Calculated properties

Crystal, Case, Theory, Remark, Result
amorphous In-Ga oxide (In:Ga = 1:2), "In atom (bonded to 7 O; 3.45 Å from the defect) at an O vacancy holding two H (charge +2; as one H on metal and a hydroxyl; the missing O was bonded to 2 Ga; nearest metals Ga at 1.8 Å, Ga at 2.0 Å, Ga at 2.7 Å, In at 3.3 Å and In at 3.5 Å)", HSE06 on r²SCAN geometries, "such values missed their lab check, which had only other elements; a learned potential made the glass", ¹¹⁵In quadrupolar coupling constant C_Q -95 MHz
amorphous In-Zn oxide (In:Zn = 2:1), "In atom (bonded to 5 O; to 6 O without the defect; 2.49 Å from the defect) at an O vacancy holding one H (charge -1; as H on metal; the missing O was bonded to 4 In; nearest metals In at 1.7 Å, In at 2.4 Å, In at 2.5 Å, In at 2.5 Å and Zn at 2.8 Å)", LAK on r²SCAN geometries, "such values missed their lab check, which had only other elements; a learned potential made the glass; it may ionize in a larger cell; metals trap two of the electrons, and in HSE06 such forms are almost never as stable as charge +1; includes a lasting rearrangement of the glass", ¹¹⁵In quadrupolar coupling constant C_Q 283 MHz
"amorphous multicomponent oxide with In, Ga and Zn cations in a mole ratio of 2:3:1", "In atom (bonded to 4 O; to 5 O without the defect; 2.30 Å from the defect) at an O vacancy (charge +2; the missing O was bonded to 1 In, 1 Ga and 1 Zn; nearest metals Zn at 1.7 Å, Ga at 1.9 Å, In at 2.3 Å, Ga at 3.5 Å and Ga at 3.8 Å)", DFT-r2SCAN, "such values missed their lab check, which had only other elements; a learned potential made the glass", ¹¹⁵In quadrupolar coupling constant C_Q 468 MHz; electric-field-gradient (EFG) asymmetry η 0.20
amorphous In-Ga-Zn oxide (In:Ga:Zn = 5:1:6), "In atom (with a share of the trapped electrons; neighbours O at 2.14, 2.21 and 2.25 Å; nearest metal Zn at 2.72 Å; 1.44 Å from the defect) at an O vacancy with one H 2.1 Å away (charge -1; as H on metal; the missing O was bonded to 2 In and 2 Zn; the metals nearest to the vacant site are In at 1.4 Å, Zn at 2.2 Å, Zn at 2.6 Å, Zn at 2.7 Å and In at 2.7 Å)", DFT-r2SCAN, "such values missed their lab check, which had only other elements; a learned potential made the glass; the structure isn't a minimum in HSE06; it may ionize in a larger cell; metals trap two of the electrons, and in HSE06 such forms are almost never as stable as charge +1; the sign means little, as η is near 1", ¹¹⁵In quadrupolar coupling constant C_Q 190 MHz; electric-field-gradient (EFG) asymmetry η 0.84